Simulation summary

A freestanding sheet of InGaSeTe [P63mc] (layer count 2) was studied in HISS+SOC (remark: doubtful), where its electron affinity equals 4.23 eV.
Within r2SCAN+D3(BJ), a (100)-oriented GaAlBAs3 surface [Imm2] (3.8 Å thin film) is found to have an electron affinity of 3.71 eV.
A sheet of ZrS2Br2 [P-1] (4 layers) was studied in rev-vdW-DF2, where its electron affinity equals 4.85 eV.
Within LDA, the (110) surface of In2Te [C2/m] (8.2 Å film) is found to have an electron affinity of 4.47 eV.
a (100)-oriented Zr2N2O surface [I4/mmm] (10.0 Å thin film) was studied in PBEsol, where its electron affinity equals 2.72 eV.
a (001)-oriented AuBiTe surface [P213] (3.4 Å thin film) was studied in HSE12s, where its electron affinity equals 4.37 eV.
Within r2SCAN, a (11-20)-oriented RbAu3Si surface [R3m] (10.2 Å thin film) is found to have an electron affinity of 3.68 eV.
Within LDA, a (100)-oriented MgZnSe2 surface [Pmn21] (6.1 Å thin film) is found to have an electron affinity of 3.88 eV.
The (010) surface of Ge2Sb2SeTe4 [Cm] (8.9 Å film) was studied in LDA, where its electron affinity equals 4.63 eV.
a (001)-oriented BiAlO3 surface [Pcca] (4.9 Å thin film) was studied in SOGGA, where its electron affinity equals 2.54 eV.
Within HSE06, a (010) slab of MgSiPAs (~8 Å thick ({110} of the parent tetragonal lattice)) is found to have an electron affinity of 4.12 eV.
Within r2SCAN, a (010)-oriented anticotunnite Li2S surface (7.5 Å thin film) is found to have an electron affinity of 1.39 eV.
a (100)-oriented PbSn4Se5 surface [C2/m] (18.3 Å thin film) was studied in LAK (remark: doubtful: the cells may differ in a second way, such as a distortion that only some of them made, so their differences needn't come from the stated change), where its electron affinity equals 4.17 eV.
Within HISS, a (010) slab of CaZrO3 (~10 Å thick, indexed on the ordered crystal's axes) is found to have an electron affinity of 1.07 eV.
a (110)-oriented Cs2Te3 surface [Cmc21] (20.6 Å thin film) was studied in r2SCAN, where its electron affinity equals 3.18 eV.
Within PBEsol, the (010) surface of MgZn2O3 [Cc] (14.5 Å film) is found to have an electron affinity of 4.01 eV.